## monoclinic W₄InScCu₂O₁₆ [C2]
optB88-vdW results
remark: doubtful: it includes the strain energy of another functional's geometry
formation energy: -2.24 eV/atom

## orthorhombic Cd₂MgSSe₂ [Cmc2₁]
PET-OMat-S+D3(BJ) (machine-learned potential) results
formation energy: -0.84 eV/atom

## tetragonal Na₂KCsTe₂ [P4mm]
PET-OMAD-S+D3(BJ) (machine-learned potential) results
formation energy: -1.02 eV/atom

## tetragonal Co₃Ta [I4/mmm]
r²SCAN+rVV10 results
formation energy: -0.05 eV/atom